Computed values

Task: estimate the r²SCAN result for the Cu_Ru–S_Ru defect pair in ruthenium in P63/mmc, hexagonal (supercell of 96 sites, pair distance 3.42 Å, ideal sites 3.79 Å apart, 4 shared host neighbours).
Answer: relaxation volume difference ΔΩ_rel (pair minus sum of isolated defects) 0.1 Å³, largest displacement among the host lattice atoms 0.07 Å, Cu Bader charge 0.06 e, closest Cu-Ru contact 2.64 Å, displacement of Cu from the ideal lattice site 0.01 Å and S Bader charge -0.54 e

Task: estimate the r²SCAN result for the B-H interstitial pair in molybdenum in Im-3m, cubic (108-site supercell, pair separation 3.10 Å, 1 common host neighbor, B coordinated by 6 Mo and H by 4 Mo).
Answer: relaxation volume difference ΔΩ_rel (pair minus sum of isolated defects) 0.0 Å³, largest displacement among the host lattice atoms 0.41 Å, B Bader charge -1.00 e, closest B-Mo contact 1.98 Å, H Bader charge -0.52 e and closest H-Mo contact 1.82 Å

Task: estimate the r²SCAN result for the Co_Cu–S_Cu defect pair in copper in Fm-3m, cubic (supercell of 108 sites, pair distance 3.59 Å, ideal sites 3.57 Å apart, 4 shared host neighbours).
Answer: relaxation volume difference ΔΩ_rel (pair minus sum of isolated defects) 0.0 Å³, largest displacement among the host lattice atoms 0.04 Å, Co Bader charge 0.19 e, closest Co-Cu contact 2.52 Å, displacement of Co from the ideal lattice site 0.03 Å and S Bader charge -0.75 e